Simulation summary

Calculations on hexagonal Sc8NiIn3 intermetallic [P63mc, hexagonal] with r²SCAN yield a 3d-projected electron count per Sc site in the occupied bands of 1.8, an occupied Sc 3d band center relative to the Fermi level of -1.52 eV, a 3d-projected electron count per Ni site in the occupied bands of 8.8, an occupied Ni 3d band center relative to the Fermi level of -2.41 eV, a 5s-projected electron count per In site in the occupied bands of 1.3 and an occupied In 5s band center relative to the Fermi level of -6.10 eV.
With r2SCAN+rVV10, we obtain for triclinic C10H13NO6 [P1, triclinic] a 2p-projected electron count per C site in the occupied bands of 2.6, a band center ε_2p − E_VBM of occupied C states of -4.65 eV, a 1s-projected electron count per H site in the occupied bands of 0.6, a band center ε_1s − E_VBM of occupied H states of -5.98 eV, a 2p-projected electron count per O site in the occupied bands of 4.7 and a band center ε_2p − E_VBM of occupied O states of -3.46 eV.
With r²SCAN, we obtain for monoclinic La3RhGa intermetallic [C2/m, monoclinic] a 5d-projected electron count per La site in the occupied bands of 2.1, an occupied La 5d band center relative to the Fermi level of -1.56 eV, a 4f-projected electron count per La site in the occupied bands of 0.2, an occupied La 4f band center relative to the Fermi level of -1.44 eV, a 4d-projected electron count per Rh site in the occupied bands of 8.3 and an occupied Rh 4d band center relative to the Fermi level of -2.58 eV.
With r2SCAN+rVV10, we obtain for monoclinic C10H15NO3 [P21, monoclinic] a 2p-projected electron count per N site in the occupied bands of 3.2 and a band center ε_2p − E_VBM of occupied N states of -4.78 eV.
With r²SCAN, we obtain for cubic Ti2VCo intermetallic [Fm-3m, cubic] a 3d-projected electron count per Ti site in the occupied bands of 3.0, an occupied Ti 3d band center relative to the Fermi level of -1.79 eV, a 3d-projected electron count per V site in the occupied bands of 4.0, an occupied V 3d band center relative to the Fermi level of -1.72 eV, a 3d-projected electron count per Co site in the occupied bands of 7.8 and an occupied Co 3d band center relative to the Fermi level of -2.20 eV.
With r²SCAN, we obtain for Tm3InN [Pm-3m] a 2p-projected electron count per N site in the occupied bands of 4.1 and an occupied N 2p band center relative to the Fermi level of -4.36 eV.
With r2SCAN+U, we obtain for tetragonal CuMg6ZnO8 (copper magnesium zinc oxide) [P4/mmm, tetragonal] a 3d-projected electron count per Cu site in the occupied bands of 9.3, an occupied Cu 3d band center relative to the Fermi level of -4.20 eV, a 3d-projected electron count per Zn site in the occupied bands of 9.9, an occupied Zn 3d band center relative to the Fermi level of -6.34 eV, a 2p-projected electron count per O site in the occupied bands of 5.5 and an occupied O 2p band center relative to the Fermi level of -4.11 eV.
Calculations on tetragonal BaSeO4 [I41/a, tetragonal] with r²SCAN yield a 5p-projected electron count per Ba site in the occupied bands of 5.9, a band center ε_5p − E_VBM of occupied Ba states of -9.93 eV, a 4p-projected electron count per Se site in the occupied bands of 1.4, a band center ε_4p − E_VBM of occupied Se states of -5.00 eV, a 2p-projected electron count per O site in the occupied bands of 5.0 and a band center ε_2p − E_VBM of occupied O states of -1.93 eV.
Calculations on orthorhombic Sn2IF3 [Cmcm, orthorhombic] with r²SCAN yield a 2p-projected electron count per F site in the occupied bands of 5.6 and a band center ε_2p − E_VBM of occupied F states of -5.32 eV.
With r²SCAN, we obtain for barium monoferrite (Fe2BaS4) a 5p-projected electron count per Ba site in the occupied bands of 6.0, a band center ε_5p − E_VBM of occupied Ba states of -12.93 eV, a 3d-projected electron count per Fe site in the occupied bands of 6.3, a band center ε_3d − E_VBM of occupied Fe states of -3.51 eV, a 3p-projected electron count per S site in the occupied bands of 4.9 and a band center ε_3p − E_VBM of occupied S states of -2.68 eV.
Calculations on WFeRuIr [Pmmm] with r²SCAN yield a 5d-projected electron count per Ir site in the occupied bands of 7.9 and an occupied Ir 5d band center relative to the Fermi level of -3.83 eV.
With r2SCAN+U, we obtain for cotunnite-type MnF2 [Pnma] a 3d-projected electron count per Mn site in the occupied bands of 5.1, a band center ε_3d − E_VBM of occupied Mn states of -1.39 eV, a 2p-projected electron count per F site in the occupied bands of 5.7 and a band center ε_2p − E_VBM of occupied F states of -3.79 eV.
Calculations on trigonal KPuF6 (potassium plutonium fluoride) [P-31c, trigonal] with r2SCAN+U yield a 2p-projected electron count per F site in the occupied bands of 5.4 and a band center ε_2p − E_VBM of occupied F states of -2.08 eV.
Calculations on Ba2CeWO6 [P-1] with r2SCAN+U yield a 5d-projected electron count per W site in the occupied bands of 3.2, a band center ε_5d − E_VBM of occupied W states of -5.91 eV, a 2p-projected electron count per O site in the occupied bands of 5.0 and a band center ε_2p − E_VBM of occupied O states of -4.69 eV.
Calculations on monoclinic MgGa5 intermetallic [C2/m, monoclinic] with r²SCAN yield a 4s-projected electron count per Ga site in the occupied bands of 1.2, an occupied Ga 4s band center relative to the Fermi level of -5.66 eV, a 4p-projected electron count per Ga site in the occupied bands of 2.0 and an occupied Ga 4p band center relative to the Fermi level of -3.95 eV.
Calculations on cubic Gd3Au3Bi4 intermetallic [I-43d, cubic] with r2SCAN+rVV10 yield a 5d-projected electron count per Gd site in the occupied bands of 2.1, a band center ε_5d − E_VBM of occupied Gd states of -2.46 eV, a 4f-projected electron count per Gd site in the occupied bands of 7.1, a band center ε_4f − E_VBM of occupied Gd states of -5.75 eV, a 5d-projected electron count per Au site in the occupied bands of 9.6 and a band center ε_5d − E_VBM of occupied Au states of -5.06 eV.
Calculations on C20H14F2N2 [P21/c] with r2SCAN+rVV10 yield a 2p-projected electron count per F site in the occupied bands of 5.2 and a band center ε_2p − E_VBM of occupied F states of -6.66 eV.
With r²SCAN, we obtain for orthorhombic Pt2Cu3Zn3 intermetallic [Pmmm, orthorhombic] a 5d-projected electron count per Pt site in the occupied bands of 9.3, an occupied Pt 5d band center relative to the Fermi level of -3.71 eV, a 3d-projected electron count per Cu site in the occupied bands of 9.8, an occupied Cu 3d band center relative to the Fermi level of -3.15 eV, a 3d-projected electron count per Zn site in the occupied bands of 10 and an occupied Zn 3d band center relative to the Fermi level of -7.77 eV.
Calculations on monoclinic Ti4Ni2Pt3 intermetallic [C2/m, monoclinic] with r²SCAN yield a 3d-projected electron count per Ti site in the occupied bands of 2.9, an occupied Ti 3d band center relative to the Fermi level of -2.24 eV, a 3d-projected electron count per Ni site in the occupied bands of 8.8, an occupied Ni 3d band center relative to the Fermi level of -2.03 eV, a 5d-projected electron count per Pt site in the occupied bands of 8.9 and an occupied Pt 5d band center relative to the Fermi level of -4.21 eV.
Calculations on Ag2Ga5Al4 [C2/m] with r²SCAN yield a 3p-projected electron count per Al site in the occupied bands of 2.0 and an occupied Al 3p band center relative to the Fermi level of -4.37 eV.
Calculations on monoclinic Sr3Al4Si2 (strontium aluminum silicide) [C2/m, monoclinic] with r²SCAN yield a 3p-projected electron count per Al site in the occupied bands of 2.6, an occupied Al 3p band center relative to the Fermi level of -2.44 eV, a 3p-projected electron count per Si site in the occupied bands of 3.5 and an occupied Si 3p band center relative to the Fermi level of -2.73 eV.
With r²SCAN, we obtain for monoclinic Zr4CS5 [C2/m, monoclinic] a 4d-projected electron count per Zr site in the occupied bands of 2.8, a 2p-projected electron count per C site in the occupied bands of 3.4, an occupied C 2p band center relative to the Fermi level of -3.28 eV, a 3p-projected electron count per S site in the occupied bands of 4.6 and an occupied S 3p band center relative to the Fermi level of -3.55 eV.
Calculations on orthorhombic Ba5Sr2Au intermetallic [Cmc21, orthorhombic] with r²SCAN yield a 5p-projected electron count per Ba site in the occupied bands of 6.0, an occupied Ba 5p band center relative to the Fermi level of -14.67 eV, a 5d-projected electron count per Au site in the occupied bands of 9.9 and an occupied Au 5d band center relative to the Fermi level of -4.42 eV.
Calculations on Ta5B6 [Cmmm] with r²SCAN yield a 5d-projected electron count per Ta site in the occupied bands of 3.9, an occupied Ta 5d band center relative to the Fermi level of -3.91 eV, a 2p-projected electron count per B site in the occupied bands of 2.5 and an occupied B 2p band center relative to the Fermi level of -5.57 eV.
With r²SCAN, we obtain for orthorhombic La3P2O [Pnma, orthorhombic] a 2p-projected electron count per O site in the occupied bands of 4.6 and an occupied O 2p band center relative to the Fermi level of -5.11 eV.
With r²SCAN, we obtain for hexagonal Y3CoGa3Sn2 intermetallic [P-62m, hexagonal] a 4d-projected electron count per Y site in the occupied bands of 2.1, an occupied Y 4d band center relative to the Fermi level of -2.40 eV, a 3d-projected electron count per Co site in the occupied bands of 7.9, an occupied Co 3d band center relative to the Fermi level of -1.68 eV, a 4s-projected electron count per Ga site in the occupied bands of 1.1 and an occupied Ga 4s band center relative to the Fermi level of -6.61 eV.
Calculations on rhombohedral Hf2GeAs [R-3m, rhombohedral] with r²SCAN yield a 5d-projected electron count per Hf site in the occupied bands of 3.0, an occupied Hf 5d band center relative to the Fermi level of -3.46 eV, a 4s-projected electron count per Ge site in the occupied bands of 1.3, an occupied Ge 4s band center relative to the Fermi level of -9.48 eV, a 4p-projected electron count per Ge site in the occupied bands of 3.1 and an occupied Ge 4p band center relative to the Fermi level of -3.15 eV.
Calculations on tetragonal Mg4Ru intermetallic [I4/m, tetragonal] with r²SCAN yield a 4d-projected electron count per Ru site in the occupied bands of 8.2 and an occupied Ru 4d band center relative to the Fermi level of -1.39 eV.
Calculations on Pd3Pt2Al [Cmmm] with r²SCAN yield a 4d-projected electron count per Pd site in the occupied bands of 9.3, an occupied Pd 4d band center relative to the Fermi level of -2.98 eV, a 5d-projected electron count per Pt site in the occupied bands of 9.0, an occupied Pt 5d band center relative to the Fermi level of -3.11 eV, a 3p-projected electron count per Al site in the occupied bands of 2.0 and an occupied Al 3p band center relative to the Fermi level of -4.32 eV.
With r²SCAN, we obtain for tetragonal ScMnGa5 intermetallic [P4/mmm, tetragonal] a 4p-projected electron count per Ga site in the occupied bands of 2.1 and an occupied Ga 4p band center relative to the Fermi level of -3.73 eV.
With r2SCAN+rVV10, we obtain for PbO-type FeSe a 3d-projected electron count per Fe site in the occupied bands of 6.5, a band center ε_3d − E_VBM of occupied Fe states of -3.13 eV, a 4p-projected electron count per Se site in the occupied bands of 4.7 and a band center ε_4p − E_VBM of occupied Se states of -3.84 eV.
With r²SCAN, we obtain for hexagonal Mo2MnFe3 intermetallic [P63/mmc, hexagonal] a 4d-projected electron count per Mo site in the occupied bands of 5.4, an occupied Mo 4d band center relative to the Fermi level of -2.40 eV, a 3d-projected electron count per Mn site in the occupied bands of 5.7, an occupied Mn 3d band center relative to the Fermi level of -2.75 eV, a 3d-projected electron count per Fe site in the occupied bands of 6.7 and an occupied Fe 3d band center relative to the Fermi level of -2.84 eV.